Formula	Symmetry	experiment	Functional	Result
ZrSi5C6	No. 156	-	SevenNet-0 (machine-learned potential)	isotropic shear modulus μ (Hill approximation) 72.11 GPa; isotropic Young's modulus in the Voigt–Reuss–Hill (VRH) scheme 193.3 GPa; elastic stiffness coefficient c11 351.2 GPa; elastic stiffness coefficient c12 138.7 GPa; elastic stiffness coefficient c13 110.7 GPa; elastic stiffness coefficient c33 390.9 GPa
rock-salt YN	Fm-3m	-	LDA	isotropic shear modulus μ (Hill approximation) 135.6 GPa; isotropic Young's modulus in the Voigt–Reuss–Hill (VRH) scheme 325.1 GPa; elastic stiffness coefficient c11 368.9 GPa; elastic stiffness coefficient c12 85.40 GPa; elastic stiffness coefficient c44 131.7 GPa; Poisson's ratio (Voigt–Reuss–Hill average) 0.199
KLaZrO4	P4/nmm	-	PBEsol	isotropic shear modulus μ (Hill approximation) 41.57 GPa; isotropic Young's modulus in the Voigt–Reuss–Hill (VRH) scheme 108.2 GPa; elastic stiffness coefficient c11 167.8 GPa; elastic stiffness coefficient c12 32.43 GPa; elastic stiffness coefficient c13 73.46 GPa
NaPF6	No. 225	-	PBE	isotropic shear modulus μ (Hill approximation) 13.89 GPa; isotropic Young's modulus in the Voigt–Reuss–Hill (VRH) scheme 36.32 GPa; elastic stiffness coefficient c11 71.42 GPa; elastic stiffness coefficient c12 11.43 GPa; elastic stiffness coefficient c44 7.81 GPa
Nb2Mo3	No. 139	-	PET-MAD-S 1.6 (machine-learned potential)	isotropic shear modulus μ (Hill approximation) 64.86 GPa; isotropic Young's modulus in the Voigt–Reuss–Hill (VRH) scheme 170.2 GPa; elastic stiffness coefficient c11 272.1 GPa; elastic stiffness coefficient c12 93.76 GPa; elastic stiffness coefficient c13 90.64 GPa; elastic stiffness coefficient c33 265.6 GPa
Sn	Fm-3m	Sn (I41/amd): shear modulus 20 GPa; Sn (beta (white tin), I41/amd): Poisson's ratio 0.33; Sn (β (tetragonal), I41/amd): Young's modulus 44 GPa	MACE-MPA-0 (machine-learned potential)	isotropic shear modulus μ (Hill approximation) 7.49 GPa; isotropic Young's modulus in the Voigt–Reuss–Hill (VRH) scheme 21.42 GPa; elastic stiffness coefficient c11 53.73 GPa; elastic stiffness coefficient c12 49.22 GPa; elastic stiffness coefficient c44 15.75 GPa; Poisson's ratio (Voigt–Reuss–Hill average) 0.430
Ti4NbN5	R-3m	-	PET-OMat-S (machine-learned potential)	isotropic shear modulus μ (Hill approximation) 142.2 GPa; isotropic Young's modulus in the Voigt–Reuss–Hill (VRH) scheme 363.9 GPa; elastic stiffness coefficient c11 453.9 GPa; elastic stiffness coefficient c12 168.2 GPa; elastic stiffness coefficient c13 201.5 GPa; elastic stiffness coefficient c33 424.7 GPa
HfNb2CN2	No. 156	-	PET-OMAD-S (machine-learned potential)	isotropic shear modulus μ (Hill approximation) 142.2 GPa; isotropic Young's modulus in the Voigt–Reuss–Hill (VRH) scheme 361.7 GPa; elastic stiffness coefficient c11 446.6 GPa; elastic stiffness coefficient c12 139.6 GPa; elastic stiffness coefficient c13 203.6 GPa; elastic stiffness coefficient c33 397.3 GPa